{"compound": "bond cleavage in CHCHCHC* to yield CHCHC* and CH* on the Si-terminated TiSi(210) slab (bulk cell with b < c < a)", "method": "harmonic transition-state theory on r²SCAN+rVV10//rev-vdW-DF2", "remark": "the same calculation in rev-vdW-DF2 missed its lab check on barriers", "log10 of the forward rate constant in s⁻¹ at 200 °C": -5.0, "log10 of the forward rate constant in s⁻¹ at 300 °C": -1.8, "log10 of the forward rate constant in s⁻¹ at 400 °C": 0.5, "log10 of the backward rate constant in site⁻¹ s⁻¹ at 300 °C and unit coverages": 1.7}
{"compound": "surface reaction Ir(CH2CHCH2)(ads) + O(ads) → Ir(ads) + CH2CH(CH2)O(ads) on Ir(111)", "method": "harmonic transition-state theory on optB88-vdW//rev-vdW-DF2", "remark": "the same calculation in rev-vdW-DF2 missed its lab check on barriers; the saddle is only one stage's, and another may be higher; DFT didn't follow the whole path", "lg(k_f/s⁻¹) at 200 °C, site-normalised, unit coverages": -5.2, "lg(k_f/s⁻¹) at 300 °C, site-normalised, unit coverages": -2.1, "lg(k_f/s⁻¹) at 400 °C, site-normalised, unit coverages": 0.0, "log10 of the backward rate constant in site⁻¹ s⁻¹ at 300 °C and unit coverages": 7.8}
{"compound": "the reaction Cu(hfac)(vtms)* → Cu(vtms)* + hfac* on Al-terminated θ-CuAl2(001) precovered with 21.9 Cu per nm²", "system": "1.83 nm² cell, hfac: hexafluoroacetylacetonate, vtms: vinyltrimethylsilane, SiC5H12", "method": "harmonic transition-state theory on optB88-vdW//rev-vdW-DF2", "remark": "the same calculation in rev-vdW-DF2 missed its lab check on clean surfaces' barriers; the surface itself rearranges; the layer rearranges into a lower form than its reference; it may split as it lands; the saddle has no imaginary mode on a rigid slab; counts from the reactant's rearranged layer; the layer is metastable; may be too fast, as any rise to the separated fragments isn't counted", "log10 of the forward rate constant in s⁻¹ at 200 °C": 11.6, "log10 of the forward rate constant in s⁻¹ at 300 °C": 11.7, "log10 of the forward rate constant in s⁻¹ at 400 °C": 11.8}
{"compound": "loss of one Cl atom from adsorbed SiCl(CH3)2 to the Ru(0001) surface, leaving Si(CH3)2* and Cl*", "method": "harmonic transition-state theory on optB88-vdW//rev-vdW-DF2", "remark": "the same calculation in rev-vdW-DF2 missed its lab check on barriers", "log10 of the forward rate constant in s⁻¹ at 200 °C": 12.5, "log10 of the forward rate constant in s⁻¹ at 300 °C": 12.6, "log10 of the forward rate constant in s⁻¹ at 400 °C": 12.6, "log10 of the backward rate constant in site⁻¹ s⁻¹ at 300 °C and unit coverages": 8.1}
{"compound": "Al(C2H5)F(ads) → Al(C2H5)(ads) + F(ads) on RhAl(110) with mixed Al/Rh termination", "method": "harmonic transition-state theory on RPBE//rev-vdW-DF2", "log10 of the forward rate constant in s⁻¹ at 200 °C": 6.1, "log10 of the forward rate constant in s⁻¹ at 300 °C": 7.3, "log10 of the forward rate constant in s⁻¹ at 400 °C": 8.2, "log10 of the backward rate constant in site⁻¹ s⁻¹ at 300 °C and unit coverages": 11.4}
{"compound": "Al–Cl bond cleavage (Al(CH3CH(CH2)CH3)3Cl* → Al(CH3CH(CH2)CH3)3* + Cl*) on the Al/Co termination of CoAl(110)", "method": "harmonic transition-state theory on RPBE//rev-vdW-DF2", "remark": "the program warned about an electronic state; the barrier may be too low, as DFT didn't follow the whole path", "log10 of the forward rate constant in s⁻¹ at 200 °C": 12.5, "log10 of the forward rate constant in s⁻¹ at 300 °C": 12.5, "log10 of the forward rate constant in s⁻¹ at 400 °C": 12.6, "log10 of the backward rate constant in site⁻¹ s⁻¹ at 300 °C and unit coverages": 10.0}
{"compound": "loss of one Cl atom from adsorbed SiCl(CH3)2 to the Ni(111) surface, leaving Si(CH3)2* and Cl*", "method": "harmonic transition-state theory on r²SCAN+rVV10//rev-vdW-DF2", "remark": "the same calculation in rev-vdW-DF2 missed its lab check on barriers", "log10 of the forward rate constant in s⁻¹ at 200 °C": 12.3, "log10 of the forward rate constant in s⁻¹ at 300 °C": 12.4, "log10 of the forward rate constant in s⁻¹ at 400 °C": 12.4, "log10 of the backward rate constant in site⁻¹ s⁻¹ at 300 °C and unit coverages": 7.6}
{"compound": "AlCl3(ads) → AlCl2(ads) + Cl(ads) on Al3Sc(111) with mixed Al/Sc termination", "method": "harmonic transition-state theory on RPBE//rev-vdW-DF2", "log10 of the forward rate constant in s⁻¹ at 200 °C": 11.3, "log10 of the forward rate constant in s⁻¹ at 300 °C": 11.5, "log10 of the forward rate constant in s⁻¹ at 400 °C": 11.7, "log10 of the backward rate constant in site⁻¹ s⁻¹ at 300 °C and unit coverages": 9.4, "log10 of the reactive sticking coefficient at 300 °C": 0.0}
{"compound": "SiBr2I* → SiBr2* + I* on the Si-terminated tetragonal MoSi2(112) surface", "method": "harmonic transition-state theory on r²SCAN+rVV10//rev-vdW-DF2", "remark": "the same calculation in rev-vdW-DF2 missed its lab check on barriers; the saddle is mainly another motion than the bond's breaking", "log10 of the forward rate constant in s⁻¹ at 200 °C": 11.0, "log10 of the forward rate constant in s⁻¹ at 300 °C": 11.2, "log10 of the forward rate constant in s⁻¹ at 400 °C": 11.3, "log10 of the backward rate constant in site⁻¹ s⁻¹ at 300 °C and unit coverages": 6.9}
{"compound": "SiClF(ads) → SiCl(ads) + F(ads) on Ti5Si3(0001) with mixed Si/Ti termination", "method": "harmonic transition-state theory on r²SCAN+rVV10//rev-vdW-DF2", "remark": "the same calculation in rev-vdW-DF2 missed its lab check on barriers; run without spin, with rev-vdW-DF2's change with spin added; the program warned about an electronic state; the barrier may be too low, as DFT didn't follow the whole path", "log10 of the forward rate constant in s⁻¹ at 200 °C": 8.3, "log10 of the forward rate constant in s⁻¹ at 300 °C": 9.2, "log10 of the forward rate constant in s⁻¹ at 400 °C": 9.8, "log10 of the backward rate constant in site⁻¹ s⁻¹ at 300 °C and unit coverages": 2.9}
{"compound": "the reaction H2O* + O* → 2 OH* on Si-terminated NiSi2(111)", "method": "harmonic transition-state theory on optB88-vdW//rev-vdW-DF2", "remark": "the same calculation in rev-vdW-DF2 missed its lab check on barriers", "lg(k_f/s⁻¹) at 200 °C, site-normalised, unit coverages": 12.2, "lg(k_f/s⁻¹) at 300 °C, site-normalised, unit coverages": 12.2, "lg(k_f/s⁻¹) at 400 °C, site-normalised, unit coverages": 12.3, "log10 of the backward rate constant in site⁻¹ s⁻¹ at 300 °C and unit coverages": -4.6}
{"compound": "the reaction SiF2CH3* → CH3* + SiF2* on Ru/Si-terminated CsCl-type RuSi(110)", "method": "harmonic transition-state theory on optB88-vdW//rev-vdW-DF2", "remark": "the same calculation in rev-vdW-DF2 missed its lab check on barriers", "log10 of the forward rate constant in s⁻¹ at 200 °C": 1.2, "log10 of the forward rate constant in s⁻¹ at 300 °C": 3.2, "log10 of the forward rate constant in s⁻¹ at 400 °C": 4.6, "log10 of the backward rate constant in site⁻¹ s⁻¹ at 300 °C and unit coverages": 8.1}